Computed values

β-Si3N4, substitutional Sc impurity at the Si site, defects of charge -1 at 1×10²⁰ cm⁻³, no scattering by free electrons or holes, mean over crystal directions
functional: r2SCAN + T-matrix and Boltzmann transport
remark: this method missed its lab check on dopants that give free carriers; the defect's scattering is probably a little low; this method makes the pure crystal's conductivity far too high
defect-induced thermal resistivity at 300 K: 7.5 m K/kW